We ran WC on Cu3Zn2Pd (#164) (remark: doubtful: it includes the strain energy of another functional's geometry) and found that its CuZn–CuPd mixing energy (Pm-3m endmembers as reference) is -60.78 meV atom⁻¹.